In₂Ga₂SbBi₃ (#6) / MACE-MPA-0 (machine-learned potential) / atomic volume: 29.8 Å^3/atom